{"formula": "wurtzite AlN", "case": "nitrogen self-interstitial next to a scandium atom occupying an aluminum lattice site (N_i–Sc_Al), charge +2, spin 1/2, about Cs symmetry, nucleus: N with 4 Al at 1.83 to 1.91 Å, 2.91 Å from the atom with the most spin, mean of 2 alike", "xc": "DFT-HSE06", "¹⁴N principal hyperfine coupling constant (smallest in magnitude) [MHz]": 1.44, "intermediate-magnitude principal value of the ¹⁴N hyperfine tensor [MHz]": 1.46, "¹⁴N hyperfine A-tensor eigenvalue with the largest absolute value [MHz]": 3.44, "core spin-polarisation contribution to the ¹⁴N Fermi contact term [MHz]": -0.49}
{"formula": "wurtzite GaN", "case": "nitrogen self-interstitial next to an iron atom occupying a gallium lattice site (N_i–Fe_Ga), charge +1, spin 5/2, about C1 symmetry, nucleus: N with 1 N at 1.25 Å, 1 Fe at 1.90 Å and 1 Ga at 1.91 Å, part of the defect, 1.9 Å from the atom with the most spin", "xc": "DFT-HSE06", "remark": "a state with opposed spins is lower; not HSE06's ground state", "¹⁴N principal hyperfine coupling constant (smallest in magnitude) [MHz]": 1.97, "intermediate-magnitude principal value of the ¹⁴N hyperfine tensor [MHz]": -1.98, "¹⁴N hyperfine A-tensor eigenvalue with the largest absolute value [MHz]": 21.0, "core spin-polarisation contribution to the ¹⁴N Fermi contact term [MHz]": -4.60}